## B hopping along Si⁰-Si³⁺-S(for O) at a Si(110)/SiO2 interface, model C (entry 1: Si-Si 2.43 Å, Si-O-Si 123°) at -3.0% strain with charge +1
HSE06 (VASP, on a learned potential's structure, mesh: 2) results
energy change ΔE of the diffusion jump: -1.23 eV